r²SCAN+rVV10 gives a single Zr atom adsorbed at an A-type, square-microfaceted step of Cu(111) (remark: the adatom is metastable, as it's lower once it enters or rearranges the surface) a d(Cu)_min at the bottom of the step of 2.54 angstrom, a Bader charge at the step's foot of 1.31 e and an absolute Hirshfeld spin moment at the foot of the step of 0.00 μB. DFT (PBEsol) predicts that the band of the O-H stretch of weakly hydrogen-bonded OH bonded to Si (the lower in wavenumber of 2 such; 2 modes per cell) at the reacting site before the step O-H* + SiMe2(NMe2)2 → O-SiMe2(NMe2)* + HNMe2 on α-cristobalite SiO2(101) with 4.9 single silanols per nm² (1.6 nm² cell) (remark: not checked against measurements; rough, from few k-points) has an infrared band strength per cell, summed over the two in-plane axes of 1100 km/mol.